DFT results

crystal & system & method & remark & result \\
\hline
F_O in amorphous In-Ga-Zn-O (In:Ga:Zn = 1:3:2) & ½F$_{2}$ and ½O$_{2}$ reservoirs, electron chemical potential at the CBM, O site with Ga/Zn/In bonds of 1.84/1.89/2.16 Å in the defect-free cell & DD-PBE0 & a learned potential made the glass; not checked against measurements; one site in one model; may include the glass's own relaxation & defect formation energy, q = +1 -0.11 eV \\
CHCHCHCCCHO_ads on molybdenum (110) & - & rev-vdW-DF2 & this method missed its lab check & formation energy relative to CH$_{4}$(g), H$_{2}$O(g) and H$_{2}$(g) 4.18 eV \\
oxygen interstitial defect in amorphous In-Ga-Zn oxide of metal composition In:Ga:Zn = 10:1:1 & site hosting a peroxide (O₂²⁻) unit at defect charge 0, one O lying 2.09 and 2.24 Å from two In, the other 2.06 Å from Zn and 2.14 Å from In, electron chemical potential at the CBM, ½O$_{2}$ reference state & HSE06 (relaxed in HSE06) & a learned potential made the glass; not checked against measurements, and a related check on crystals missed; one site in one model; a lower form of another sort isn't counted & defect formation energy, q = -1 0.48 eV \\
(111)-oriented Al$_{3}$Sc with Al(N(CH$_{3}$)$_{2}$)3Cl adsorbed on its Al/Sc-terminated surface & - & r²SCAN+rVV10//rev-vdW-DF2 & the same calculation in rev-vdW-DF2 missed its lab check & formation energy relative to Al(s), CH$_{4}$(g), NH$_{3}$(g), HCl(g) and H$_{2}$(g) 1.77 eV \\
adsorbed CCN on Al/Co-terminated CoAl(110) & - & rev-vdW-DF2 & this method missed its lab check & formation energy relative to CH$_{4}$(g), NH$_{3}$(g) and H$_{2}$(g) 3.86 eV \\
Cl on O's site in amorphous In-Zn oxide (In:Zn = 1:2) & at an O site originally bonded to Zn at 1.96 Å, Zn at 2.03 Å, In at 2.06 Å, In at 2.46 Å, Fermi level at the conduction band minimum, against ½Cl2 and ½O2 & DD-PBE0 & a learned potential made the glass; not checked against measurements; one site in one model; the ion has left its site, so it's more like an interstitial near a neutral vacancy & defect formation energy, q = -1 1.70 eV \\
adsorbed CH$_{2}$CH on Co/Si-terminated CoSi(100) & - & rev-vdW-DF2 & this method missed its lab check & reaction energy of formation from gaseous CH$_{4}$ and gaseous H$_{2}$ 1.40 eV \\
N_O in amorphous In-Ga-Zn-O (In:Ga:Zn = 3:1:1) & O site with original O–In bond lengths of 2.10, 2.18, 2.23 and 2.40 Å, E$_{F}$ at the CBM, referenced to ½N$_{2}$ and ½O$_{2}$ & HSE06 hybrid DFT & a learned potential made the glass; not checked against measurements, and a related check on crystals missed; one site in one model & defect formation energy, q = +1 6.03 eV; defect formation energy, q = -1 3.83 eV \\
low-density amorphous InGaZnO$_{4}$ (mass density 5.53 g/cm³) containing an F_i defect & mean across sites, E$_{F}$ at CBM, reservoir ½F$_{2}$ & HISS & a learned potential made the glass; not checked against measurements & defect formation energy, q = -1 -4.00 eV \\
N_O in amorphous In-Ga-Zn-O (In:Ga:Zn = 3:2:1) & O site, pre-defect bonds 1.86/1.95 Å to Ga and 2.15 Å to In, E$_{F}$ = E$_{C}$, vs. ½N$_{2}$ and ½O$_{2}$ & HISS & a learned potential made the glass; not checked against measurements, and a related check on crystals missed; one site in one model & defect formation energy, q = +1 5.67 eV; defect formation energy, q = -1 3.61 eV \\
SiF$_{2}$I on the Si/Ti-terminated C54 TiSi$_{2}$(131) surface (a < b < c setting) & - & optB88-vdW//rev-vdW-DF2 & the same calculation in rev-vdW-DF2 missed its lab check & formation energy referenced to gas-phase HF, SiH$_{4}$, HI and H$_{2}$ -5.35 eV \\
atomic oxygen adsorbed on the Ru(0001) surface at a cyclopentadienyl precoverage of 1.9 nm⁻² & cell cross-section 1.59 nm^2 & RPBE//rev-vdW-DF2 & the same calculation in rev-vdW-DF2 missed its lab check on clean surfaces & reaction energy of formation from gaseous H$_{2}$O and gaseous H$_{2}$ -0.06 eV \\
one N atom replacing one O atom in amorphous In-Ga oxide (In:Ga atomic ratio 1:1) & O site, pre-defect bonds 1.88/1.90 Å to Ga and 2.18 Å to In, E$_{F}$ = E$_{C}$, vs. ½N$_{2}$ and ½O$_{2}$ & DD-PBE0 & a learned potential made the glass; not checked against measurements, and a related check on crystals missed; a single hole may be bound too weakly; one site in one model; may include the glass's own relaxation & defect formation energy, q = 0 4.59 eV \\
c-[CH(Si)CHCHCHCH] adsorbed on NbSi$_{2}$(10-12) with Si termination & - & optB88-vdW//rev-vdW-DF2 & the same calculation in rev-vdW-DF2 missed its lab check & formation energy relative to SiH$_{4}$(g), CH$_{4}$(g) and H$_{2}$(g) 4.69 eV \\
one F atom replacing one O atom in amorphous Ga-Zn oxide (Ga:Zn atomic ratio 1:5) & mean over sites, E$_{F}$ = E$_{c}$, versus ½F$_{2}$ and ½O$_{2}$ & HISS & a learned potential made the glass; not checked against measurements & defect formation energy, q = +1 -0.18 eV \\
CH$_{3}$CH$_{2}$CH adsorbed on the Al-terminated RuAl(100) surface & - & optB88-vdW//rev-vdW-DF2 & the same calculation in rev-vdW-DF2 missed its lab check & reaction energy of formation from gaseous CH$_{4}$ and gaseous H$_{2}$ 2.19 eV \\
CH$_{3}$CHCH adsorbed on the Si-terminated TaSi$_{2}$(10-12) surface & - & optB88-vdW//rev-vdW-DF2 & the same calculation in rev-vdW-DF2 missed its lab check & reaction energy of formation from gaseous CH$_{4}$ and gaseous H$_{2}$ 2.00 eV \\
one N atom replacing one O atom in amorphous In-Ga oxide (In:Ga atomic ratio 2:1) & O site, pre-defect bonds 1.92/1.94 Å to Ga and 2.06 Å to In, E$_{F}$ = E$_{C}$, vs. ½N$_{2}$ and ½O$_{2}$ & r2SCAN meta-GGA & a learned potential made the glass; not checked against measurements, and a related check on crystals missed; one site in one model; in a larger cell the conduction band may take its electrons & defect formation energy, q = -1 4.22 eV \\
interstitial O in amorphous In-Ga-Zn oxide (In:Ga:Zn = 4:1:1) & at a site where it rests at charge 0 as a peroxide ion, with O bonded to In at 2.10 Å, In at 2.37 Å, and O bonded to In at 2.23 Å, In at 2.28 Å, Fermi level at the conduction band minimum, against ½O2 & HSE06 hybrid DFT & a learned potential made the glass; not checked against measurements, and a related check on crystals missed; a single hole may be bound too weakly; one site in one model; a lower form of another sort isn't counted & defect formation energy, q = -1 0.22 eV \\
CHCHCHCHCHCHO_ads on rhodium (111) & - & optB88-vdW//rev-vdW-DF2 & the same calculation in rev-vdW-DF2 missed its lab check & formation energy relative to CH$_{4}$(g), H$_{2}$O(g) and H$_{2}$(g) 5.21 eV \\
one F atom replacing one O atom in amorphous In-Ga oxide (In:Ga atomic ratio 1:2) & O site, pre-defect bonds 1.94/1.97 Å to Ga and 2.19 Å to In, E$_{F}$ = E$_{C}$, vs. ½F$_{2}$ and ½O$_{2}$ & HSE06 (relaxed in HSE06) & a learned potential made the glass; not checked against measurements; one site in one model & defect formation energy, q = +1 -1.22 eV \\
hydrogen interstitial close to the amorphous Hf$_{0.5}$Zr$_{0.5}$O$_{2}$/amorphous SiO$_{2}$ interface & depth of 0.1 Å in amorphous Hf$_{0.5}$Zr$_{0.5}$O$_{2}$ from interface 1, 1 O neighbor(s) in charge state +1, 1 Hf neighbor(s) in charge state -1, E$_{F}$ = E$_{VBM}$ of a-Hf$_{0.5}$Zr$_{0.5}$O$_{2}$, referenced to molecular H$_{2}$ & HISS & one site in one model; its depth differs with its charge; not checked against measurements & formation energy (q = +1) -3.68 eV \\
near-interface oxygen vacancy in a-ZrO$_{2}$/a-Al$_{2}$O$_{3}$ & distance to interface 2 = 2.0 Å, in a-Al$_{2}$O$_{3}$, neighbors 3 × Al, 1 × Zr, E$_{F}$ − E$_{VBM}$(a-ZrO$_{2}$) = 0, μ from the O$_{2}$ molecule & r2SCAN meta-GGA & one site in one model; includes a wider rearrangement of the stack; not converged with the cell's size; a lower structure may be missing; not checked against measurements & formation energy (q = +2) -0.14 eV \\
interstitial O$_{2}$ molecule in amorphous In-Ga-Zn oxide (In:Ga:Zn = 3:1:2) & at a site beside a void where it rests at charge 0 as a triplet O2 molecule, with O bonded to Zn at 2.48 Å, and O bonded to In at 2.46 Å, Fermi level at the conduction band minimum, against O2 gas & HSE06 (relaxed in HSE06) & a learned potential made the glass; not checked against measurements, and a related check on crystals missed; without dispersion; one site in one model & defect formation energy, q = 0 1.84 eV; defect formation energy, q = -2 0.36 eV \\
CH2CHC(O)CHCHCHC adsorbed on Ni(111) & - & r²SCAN+rVV10//rev-vdW-DF2 & the same calculation in rev-vdW-DF2 missed its lab check; close to its periodic image, so may depend on the cell's size & formation energy relative to CH$_{4}$(g), H$_{2}$O(g) and H$_{2}$(g) 7.74 eV \\
interstitial H near the Si(001)/Si$_{4}$O$_{5}$N$_{2}$ interface & 5.5 Å into the Si from interface 1, bonded to 2 Si at charge +1, bonded to 1 Si at charge -1, Fermi level at the VBM of Si, against H2 molecules & r2SCAN meta-GGA & one site in one model; its depth differs with its charge; not checked against measurements & formation energy (q = -1) 2.12 eV \\
hydrogen interstitial close to the amorphous SiO$_{2}$/amorphous InGaZnO$_{4}$ interface & 0.6 Å into the amorphous InGaZnO4 from interface 2, bonded to 1 O at charge +1, bonded to 1 O at charge -1, Fermi level at the VBM of amorphous InGaZnO4, against H2 molecules & HISS & one site in one model; the H stays a proton, with its electrons on the stack's own atoms; its depth differs with its charge; not checked against measurements & formation energy (q = -1) 3.87 eV \\
CHCCHC adsorbed on Ir(111) precovered with 5.8 O per nm² & 1.03 nm² cell & r²SCAN+rVV10//rev-vdW-DF2 & the same calculation in rev-vdW-DF2 missed its lab check on clean surfaces & reaction energy of formation from gaseous CH$_{4}$ and gaseous H$_{2}$ 5.60 eV; E$_{ads}$ − E$_{ads}$(clean surface), positive if weaker 1.04 eV \\
dmap adsorbed on Ni/Si-terminated NiSi(111) precovered with 7.8 O per nm² & 1.16 nm² cell, dmap: 1-dimethylamino-2-propoxide & RPBE//rev-vdW-DF2 & the same calculation in rev-vdW-DF2 missed its lab check on clean surfaces; the surface itself rearranges; the layer rearranges into a lower form than its reference; the layer has a lower arrangement that the search missed; the search may have missed a lower arrangement of the layer & formation energy referenced to gas-phase CH$_{4}$, H$_{2}$O, NH$_{3}$ and H$_{2}$ 5.27 eV; E$_{ads}$ − E$_{ads}$(clean surface), positive if weaker 0.34 eV \\
Ni(CH3CH(CH2)NCHCHNCH(CH3)CH3)(iPr-dad) adsorbed on Ni-terminated δ-Ni2Si(100) (axes b < a < c) & iPr-dad: 1,4-diisopropyl-1,4-diazabutadiene & optB88-vdW//rev-vdW-DF2 & the same calculation in rev-vdW-DF2 missed its lab check & formation energy referenced to solid Ni and gas-phase CH$_{4}$, NH$_{3}$ and H$_{2}$ 12.51 eV \\
interstitial Cl in amorphous In-Ga-Zn oxide (In:Ga:Zn = 2:2:1) & at a site where it rests at charge -1 as a chloride ion, with Cl bonded to Ga at 2.49 Å, In at 2.67 Å, In at 2.82 Å, In at 2.83 Å, Fermi level at the conduction band minimum, against ½Cl2 & HSE06 hybrid DFT & a learned potential made the glass; not checked against measurements; one site in one model & defect formation energy, q = -1 -1.34 eV \\
CHNH adsorbed on the Si-terminated TiSi(210) surface (b < c < a) & - & rev-vdW-DF2 & this method missed its lab check & formation energy relative to CH$_{4}$(g), NH$_{3}$(g) and H$_{2}$(g) 1.09 eV \\